First-principles data

| Compound | Case | Functional | Remark | Result |
|---|---|---|---|---|
| freestanding (-111)-oriented monoclinic ZrO<sub>2</sub> (P21/c) thin film with a thickness of 6 cation layers | 1 substitutional Zn (surface-layer Zr site) and 1 V_O per 44 Å² supercell, clean slab | r²SCAN on r²SCAN+rVV10 geometries | not checked against measurements | solution energy, taking up wurtzite ZnO and giving off monoclinic ZrO<sub>2</sub> 0.411 eV per Zn; doping-induced change in the vacuum level difference (dopant-side surface minus opposite surface) 0.08 eV |
| free-standing SnO<sub>2</sub>(110) thin film (rutile, P42/mnm, 6 cation layers) | 2×1 in-plane supercell, bare slab, 1 Zn replacing Sn plus 1 O vacancy in a 43 Å² cell, dopants in the film's middle layers | r²SCAN on r²SCAN+rVV10 geometries | not checked against measurements | solution energy (taking up wurtzite ZnO and giving off rutile SnO2) 2.283 eV per Zn; abs. change in face-to-face E<sub>vac</sub> offset (doped vs. undoped) 0.00 eV |